Relaxed structures from a DFT study of interstitial In near the interface of amorphous Al2O3 on amorphous InGaZn4O7

They can include metastable forms and reference structures, such as a clean host or a free molecule. Learned potentials proposed many of the starting structures, and made any amorphous part.

A periodic cell (Al104Ga22In23O310Zn88, charge +1), relaxed in HSE06:
547
Lattice="11 11 0 -11 11 0 0 0 25.5228" pbc="T T T"
Al -7.382 12.351 0.039
Zn 3.52 4.396 0.078
Al 3.62 12.345 0.064
Zn 3.587 15.395 0.058
Zn 0.559 1.338 0.203
O -2.44 7.766 0.172
Zn 0.565 12.363 0.232
O -5.537 14.907 0.214
O 5.533 14.89 0.174
O -2.435 18.775 0.174
Al -0.317 4.599 0.337
Al -0.299 15.601 0.347
Zn 2.244 17.974 0.348
Zn 2.214 6.998 0.374
Zn -0.491 7.922 0.44
Zn -5.912 8.623 0.365
Zn 5.08 8.636 0.367
Zn -0.479 18.906 0.439
Ga 6.638 11.504 0.5
O -4.03 9.706 0.584
O 6.996 9.735 0.564
Ga -4.368 11.477 0.551
In -3.43 5.819 0.669
In -3.426 16.836 0.681
O -7.8 8.837 0.763
O 3.189 8.849 0.765
O 2.974 5.638 1.438
O -4.991 7.19 1.416
O 6.003 7.214 1.416
Zn 8.621 13.29 1.419
O 2.999 16.621 1.423
Zn -2.376 13.276 1.499
O -7.051 12.854 1.699
O 3.967 12.862 1.713
O -0.564 1.555 1.834
O -0.549 12.563 1.869
O -3.221 3.978 2.064
O -0.132 4.489 2.118
O 0.858 7.618 2.086
In -3.258 8.443 2.119
In 7.743 8.461 2.11
O -4.154 12.365 2.137
O 6.872 12.362 2.104
O -3.232 14.968 2.076
O -0.125 15.493 2.127
O 0.864 18.607 2.094
In -5.296 14.203 2.284
In 5.727 14.198 2.278
Zn 4.459 6.531 2.381
Zn 4.463 17.524 2.386
O -2.344 6.584 2.548
O -2.373 17.582 2.545
Zn 1.352 5.716 2.589
Zn -8.633 8.906 2.608
Zn 2.366 8.913 2.62
Zn 1.371 16.714 2.578
Zn -0.261 10.895 2.832
Zn 10.723 10.897 2.809
O -1.468 9.367 2.944
O -1.464 20.359 2.948
O -9.32 10.685 3.036
O 1.691 10.691 3.041
Ga -7.95 11.962 3.06
Ga 3.059 11.962 3.069
Zn 0.337 2.8 3.158
Zn 0.349 13.81 3.177
O 4.864 4.887 3.317
O 4.87 15.875 3.314
Zn -0.514 7.707 3.546
In -2.059 4.826 3.642
O -7.208 7.918 3.618
O 3.792 7.923 3.621
O -4.049 9.578 3.635
O 6.956 9.586 3.635
In -2.064 15.831 3.644
Zn -0.5 18.71 3.55
O 2.177 2.454 3.802
O 2.188 13.455 3.81
O -6.604 11.013 3.852
O 4.413 11.016 3.851
Zn -4.706 11.644 3.88
Zn 6.318 11.647 3.859
Zn -5.72 8.946 4.444
Zn 5.279 8.957 4.442
O -5.483 13.55 4.379
O 5.56 13.543 4.369
O 1.961 16.471 4.449
O 1.958 5.467 4.452
In 3.439 3.861 4.649
Ga -2.368 10.005 4.591
Ga 8.638 10.006 4.594
In 3.438 14.868 4.649
O -0.788 3.398 4.689
O -0.791 14.405 4.696
Zn -5.245 5.719 4.84
O -0.732 11.15 4.804
O 10.272 11.156 4.79
Zn -5.249 16.728 4.842
O 0.918 8.372 4.864
O 0.924 19.38 4.872
O -1.035 6.3 5.021
O -1.04 17.309 5.013
Zn 2.608 7.318 5.081
Zn 2.61 18.321 5.082
Zn -9.996 10.321 5.231
O -3.419 5.022 5.283
Zn 0.986 10.306 5.282
O -3.424 16.022 5.287
O -3.335 11.42 5.356
O 7.673 11.419 5.363
O -4.658 7.37 5.563
O 6.347 7.377 5.562
In 0.388 4.83 5.74
Zn -6.741 11.48 5.736
Zn 4.27 11.487 5.732
In 0.387 15.84 5.739
O -2.077 8.618 5.765
O -2.074 19.625 5.775
Ga -2.883 6.861 5.906
Zn -1.584 12.543 5.938
Zn 9.419 12.543 5.937
Ga -2.88 17.865 5.907
O 4.639 4.651 6.095
O 4.645 15.641 6.093
O -5.92 9.745 6.203
O 5.079 9.746 6.209
O -8.59 11.233 6.215
O 2.42 11.237 6.214
In -4.558 14.23 6.19
In 6.453 14.225 6.188
In -0.267 7.923 6.598
In -0.262 18.938 6.602
O 1.812 3.59 6.681
O 1.811 14.597 6.675
O 3.248 7.732 6.851
Zn -4.371 10.804 6.915
Zn 6.633 10.803 6.917
O 3.246 18.732 6.852
Zn 1.519 1.67 7.037
O -5.622 12.46 7.03
O 5.384 12.462 7.032
Zn 1.522 12.674 7.031
O -2.815 13.459 7.14
O 8.192 13.461 7.146
Zn -5.675 8.133 7.234
Zn 5.332 8.132 7.233
O 0.566 6.158 7.424
O 0.738 9.488 7.442
Zn 2.795 9.595 7.446
O 0.561 17.166 7.42
Zn -8.226 9.591 7.452
O 0.737 20.483 7.473
O -0.296 1.477 7.601
O -0.294 12.475 7.597
O -2.255 6.914 7.725
O -2.261 17.911 7.726
Zn 4.686 5.12 7.981
Zn 4.689 16.118 7.98
Zn 2.332 6.79 8.237
O -4.747 15.041 8.201
O 6.259 15.045 8.197
Zn 2.33 17.79 8.239
O -4.234 9.646 8.449
Zn -1.299 2.863 8.549
Ga 1.973 3.841 8.534
O -5.394 6.759 8.54
O 5.605 6.758 8.54
O 6.77 9.646 8.454
Zn -1.296 13.861 8.542
Ga 1.974 14.841 8.53
Zn 0.048 10.831 8.64
Zn -6.763 12.185 8.581
Zn 4.241 12.188 8.582
Zn 0.039 21.837 8.647
Zn -3.689 5.63 8.84
Zn -4.005 13.36 8.797
Zn 6.995 13.365 8.803
Zn -3.689 16.63 8.834
O -7.16 10.304 8.929
O 3.845 10.307 8.934
O -8.431 13.133 8.913
O 2.564 13.128 8.897
Zn -0.747 5.72 8.959
Zn -0.751 16.724 8.957
O 3.119 5.125 9.129
In -2.67 8.515 9.135
In 8.337 8.515 9.137
O 3.118 16.126 9.122
O -2.207 4.473 9.347
O -2.209 15.469 9.337
O 0.401 4.012 9.43
O 0.398 15.016 9.42
O -1.484 10.121 9.691
O 9.508 10.13 9.703
O 2.366 7.746 9.855
O -5.313 12.4 9.935
O 5.688 12.405 9.939
O 2.36 18.745 9.857
Zn -5.295 10.239 10.089
Zn 5.71 10.246 10.094
O -2.436 13.039 10.072
O 8.563 13.045 10.08
O 1.181 10.959 10.249
O -0.534 7.123 10.27
O -9.822 10.97 10.252
O -0.545 18.134 10.265
O -3.456 7.095 10.413
Zn -5.468 7.281 10.4
Zn 5.537 7.285 10.399
O -3.456 18.095 10.414
In -8.148 9.615 10.693
In 2.86 9.613 10.697
Ga -2.424 11.368 10.815
Ga 8.569 11.376 10.828
In -8.852 12.691 10.982
In 2.153 12.685 10.97
Ga -2.572 3.679 11.108
Ga 1.103 7.263 11.062
Ga -2.571 14.677 11.096
Ga 1.093 18.266 11.062
Zn 3.484 5.103 11.224
O -6.236 8.846 11.245
O 4.773 8.846 11.249
Zn 3.471 16.099 11.235
Zn 0.414 4.401 11.389
Zn -0.205 9.965 11.392
O -3.812 10.381 11.362
O 7.178 10.397 11.381
Ga -5.587 13.464 11.392
Ga 5.409 13.471 11.398
O -4.387 14.884 11.363
O 6.61 14.891 11.361
Zn 0.408 15.397 11.381
Zn -0.208 20.98 11.393
O -7.281 14.182 11.541
O 3.707 14.176 11.504
Zn -2.005 6.949 11.72
Zn -2.008 17.964 11.722
O -1.393 4.931 11.846
O -7.527 11.316 11.833
O 3.477 11.313 11.835
O -1.402 15.936 11.831
O -6.055 6.142 11.94
O 4.954 6.142 11.944
O 1.207 8.809 12.047
O 1.703 16.77 12.047
O 1.2 19.817 12.041
O 1.721 5.772 12.052
O 0.739 13.651 12.148
O 0.744 2.661 12.167
O -1.199 11.418 12.165
O 9.801 11.432 12.173
O -1.583 8.639 12.65
O -1.596 19.652 12.656
Zn -4.531 5.3 12.772
Zn -4.52 16.3 12.77
O -2.534 2.636 12.891
O -2.526 13.631 12.879
Zn -6.28 7.843 12.976
Zn 4.746 7.848 12.98
Zn -3.245 9.566 13.01
Zn 7.754 9.588 13.03
Ga -0.805 1.98 13.125
O -5.366 12.62 13.132
O 5.632 12.636 13.141
Ga -0.8 12.967 13.11
Al -6.885 11.527 13.428
Al 4.121 11.537 13.429
O -2.999 6.23 13.609
O -3 17.233 13.62
Zn 0.031 8.569 13.69
Zn 0.029 19.591 13.684
Zn -1.332 5.285 13.795
Zn -1.331 16.286 13.775
O 3.022 7.539 13.88
O 2.999 18.531 13.883
Al 2.024 6.077 14.009
Zn -6.69 14.259 14.026
Al 1.991 17.071 14.017
Zn 1.58 2.685 14.146
O -4.664 8.312 14.1
O 6.339 8.306 14.132
Ga -3.879 13.415 14.088
Ga 7.119 13.431 14.113
Zn 1.581 13.695 14.122
Zn 4.316 14.256 14.081
O 2.743 4.442 14.227
O 0.246 6.66 14.243
O 2.745 15.443 14.215
O 0.207 17.68 14.212
O -6.776 9.975 14.341
O 4.234 9.988 14.348
O -7.795 12.66 14.314
O 3.196 12.661 14.31
O -4.805 15.059 14.33
O 6.191 15.075 14.338
O 0.202 1.249 14.423
O -0.463 3.735 14.39
O 0.195 12.253 14.424
O -0.442 14.744 14.363
O -3.775 10.612 14.601
O 7.217 10.618 14.621
O 1.244 9.623 14.841
Al 2.864 8.923 14.943
O 1.242 20.625 14.853
Al -3.437 7.302 14.964
Al -8.145 8.909 14.954
Al -3.416 18.309 14.98
Al -5.203 9.741 15.234
Al 5.794 9.749 15.263
Al -10.634 11 15.557
Al 0.376 10.999 15.551
O -3.196 12.871 15.742
O -1.974 7.825 15.831
O 7.788 12.881 15.768
O -1.944 18.821 15.854
O 4.386 5.703 16.006
O 1.87 6.027 15.996
O -1.275 10.419 15.974
O 9.714 10.421 15.962
Al -2.866 11.163 15.963
Al 8.124 11.177 15.986
Al -5.099 15.754 16.043
O 4.345 16.709 16.008
O 1.782 16.991 15.962
Al 0.153 17.715 16.035
Al -0.238 3.775 16.102
Al 2.989 4.443 16.123
Al 0.23 6.697 16.061
O -6.411 14.248 16.144
Al -0.223 14.79 16.073
Al 2.958 15.469 16.125
Al 5.894 15.78 16.053
O 1.501 3.272 16.241
O -4.193 6.379 16.233
O 1.511 14.264 16.222
O 4.608 14.257 16.162
O -4.094 17.332 16.274
O -5.661 11.15 16.526
O -0.87 5.423 16.596
O -7.823 8.394 16.601
O 3.185 8.41 16.591
O 5.346 11.156 16.561
O -0.929 16.413 16.568
O -4.643 8.896 16.7
O 6.35 8.881 16.713
O -3.595 4.162 16.97
Al -1.268 8.94 16.95
O 0.936 11.535 17.047
O -3.623 15.117 16.984
Al -1.263 19.97 16.974
O 0.335 8.183 17.065
O -10.107 11.547 17.059
Al -6.18 12.758 17.052
Al 4.867 12.786 17.096
O 0.324 19.176 17.072
O -1.158 2.882 17.233
O -1.13 13.865 17.2
Al 3.495 6.512 17.374
Al 3.531 17.508 17.414
Al 1.611 2.006 17.496
Al -2.433 5.357 17.54
Al 1.674 12.995 17.463
Al -3.042 13.512 17.474
Al 7.968 13.542 17.514
Al -2.522 16.401 17.473
O -3.261 11.034 17.72
O 7.742 10.991 17.73
Al -4.555 7.454 17.794
Al 6.412 7.471 17.824
Al 1.925 8.649 17.825
Al 1.905 19.627 17.832
O 3.082 4.736 17.909
O -7.724 12.524 17.909
O 3.316 12.524 17.923
O 3.082 15.747 17.913
Al -4.921 10.232 17.951
Al 6.085 10.245 17.986
O -4.871 13.304 18.189
O 6.183 13.334 18.203
O 4.993 6.604 18.433
O -5.97 6.592 18.451
O -3.201 6.59 18.562
O 2.399 7.188 18.623
O -3.232 17.593 18.596
O 2.412 18.179 18.631
O -1.547 9.389 18.652
O -1.516 20.42 18.675
O -8.827 10.024 18.826
O 2.226 10.03 18.835
O 1.15 13.955 18.843
O 1.073 2.954 18.88
O -2.144 12.887 19.039
Al -0.679 14.088 18.988
Al -0.808 3.065 19.092
O -1.828 4.565 19.097
O -4.95 8.832 19.096
O 6.008 8.83 19.099
O 8.795 12.889 19.075
O -1.823 15.555 19.084
Al -2.037 11.09 19.202
Al 8.936 11.131 19.238
Al -7.719 11.324 19.216
Al 3.331 11.347 19.245
O -5.966 11.077 19.274
O 5.085 11.128 19.334
Al 2.432 4.19 19.415
Al 2.536 15.192 19.462
Al -5.471 14.119 19.617
Al 5.749 14.098 19.712
O -4.545 4.695 20.044
O -4.659 15.668 19.978
O 1.128 5.281 20.084
Al -2.811 5.617 20.148
Al -5.802 5.935 20.082
Al 5.152 5.962 20.07
Al -1.002 8.494 20.062
O -7.204 14.117 20.074
O 3.95 14.109 20.088
O 1.144 16.247 20.082
Al -2.791 16.672 20.131
Al -0.986 19.504 20.07
O 0.726 8.411 20.17
O -0.351 11.203 20.2
O 0.736 19.398 20.164
Al 2.044 6.949 20.341
O 10.666 11.237 20.266
Al 2.034 17.941 20.338
Al -9.829 10.135 20.427
Al 1.176 10.138 20.383
O -1.654 6.981 20.467
O -3.26 10.939 20.546
O -1.634 17.987 20.482
Al -5.934 8.638 20.565
Al 5.051 8.653 20.579
O 7.754 10.813 20.559
O 3.576 16.576 20.631
O 3.552 5.605 20.652
Al -4.976 11.339 20.777
O -8.559 11.409 20.78
O 2.412 11.435 20.776
O -0.445 3.011 20.928
Al 6.105 11.354 20.869
O -0.334 13.886 20.874
O -7.665 8.333 20.97
O 3.315 8.343 20.984
O -5.266 13.05 21.045
In -2.836 13.842 21
O 5.909 13.079 21.14
O -5.134 7.154 21.194
O 5.854 7.157 21.191
Al 0.583 4.337 21.436
Al 0.602 15.291 21.431
O -1.554 9.197 21.61
O -1.496 20.178 21.643
Al -0.258 1.415 21.669
O -5.669 9.992 21.658
O 5.295 9.994 21.665
Al -0.132 12.27 21.702
Al -6.903 13.671 21.845
Al 4.258 13.65 21.84
O -2.628 5.543 22.022
O -2.682 16.589 22.047
O 2.217 3.727 22.069
O 1.837 6.638 22.143
O 2.226 14.743 22.059
O 1.847 17.632 22.133
Al -1.984 7.295 22.182
Al -2.643 10.491 22.223
Al 8.407 10.491 22.226
Al -1.978 18.324 22.199
O 0.831 10.22 22.326
O -10.062 10.076 22.361
Al 3.286 5.343 22.522
O 9.232 12.131 22.521
Al 3.292 16.332 22.511
Al -8.663 11.314 22.583
Al 2.371 11.338 22.578
O -1.706 12.104 22.559
Al -8.009 8.067 22.739
O 3.978 12.152 22.746
Al 2.99 8.058 22.753
O -7.072 12.162 22.777
O -6.293 15.078 22.817
O 4.727 15.088 22.817
O 1.057 1.617 22.933
O -0.24 15.79 22.923
O -0.209 4.806 22.959
O -3.37 7.92 23.02
O 7.623 7.948 23.023
O 6.839 11.326 22.991
O -4.143 11.368 23.019
O 1.122 12.637 22.976
Al -5.023 7.208 23.087
Al 5.979 7.21 23.092
O -6.783 6.822 23.159
O 4.217 6.823 23.171
O -0.559 7.519 23.237
Al -2.048 4.586 23.344
O -0.562 18.491 23.269
Al -0.417 9.332 23.372
Al -5.928 10.59 23.384
Al 5.071 10.574 23.383
O 7.56 14.38 23.402
Al -2.077 15.616 23.376
Al -0.379 20.306 23.384
O -7.735 9.848 23.47
O 3.211 9.864 23.457
Al 7.901 12.661 23.55
Al 0.814 6.371 23.649
O -3.466 14.346 23.61
Al 0.823 17.355 23.639
Al -3.035 12.611 23.686
Al 1.631 3.268 23.794
Al 1.675 14.269 23.798
O -2.07 9.948 23.883
O 8.97 9.95 23.889
Al 6.048 15.215 24.008
O 2.264 5.095 24.087
O -5.247 8.877 24.077
O 5.73 8.875 24.081
Al -5.01 15.211 24.061
O 2.279 16.089 24.084
O -4.463 5.877 24.217
O 1.933 7.882 24.208
O -4.47 16.868 24.227
O 1.943 18.873 24.199
Al -3.318 8.88 24.559
Al 7.701 8.903 24.56
O -7.999 13.743 24.778
O 3.044 13.74 24.78
Al -8.876 9.569 24.993
Al 2.105 9.586 25.003
O 0.38 3.168 25.108
O -1.926 4.752 25.12
O 0.286 9.549 25.06
O -5.938 11.437 25.079
O 5.04 11.413 25.077
O 0.407 14.179 25.111
O -1.905 15.794 25.14
O 0.304 20.532 25.083
O 8.014 12.472 25.27
O 0.33 6.169 25.409
O -2.902 12.369 25.378
O 0.36 17.161 25.41
O -8.824 11.32 25.481
O 2.171 11.328 25.52
